formula & system & theory & remark & log10 of the zero-point-corrected reverse rate per second (at 125 °C) & log10 of the zero-point-corrected reverse rate per second (at 400 °C) \\
\hline
an O vacancy near the interface of amorphous SiO2 on monolayer MoS2 & 4.5 Å into the amorphous SiO2 from interface 1, total charge +1, reaction: Si-H-Si → Si-Si + H on a nearby anion & HSE06+D3(BJ) + transition-state theory with a kT/h prefactor & one path at one site in one model; the products have a lower arrangement; not checked against measurements & -5.7 & 2.1 \\
SiO2 on strained Si0.75Ge0.25(110), lattice-matched in-plane to Si & Si dangling bond (backed by three Si, a centre of the Pb family) near the interface, 0.9 Å into the Si0.75Ge0.25 from interface 1, total charge 0, reaction: Si• + NH3 → Si-NH2 + H & HISS + transition-state theory with a kT/h prefactor & one path at one site in one model; the bonds that change differ from those named; the released atom ends up bonded, not free; the products have a lower arrangement; not checked against measurements & 9.7 & 11.2 \\